[rev-vdW-DF2//r²SCAN+rVV10] otherwise bromine-covered silicon (001)-(2×1) surface, reaction Si2H6(g) → Si2H5* + H* (dissociative adsorption) at the two atoms of one dimer (bare Si and bare Si), 2.36 nm² cell (remark: not checked against measurements): E_ads before reaction (negative = bound) = -0.58 eV, energy of the product relative to the separated reactants = -2.20 eV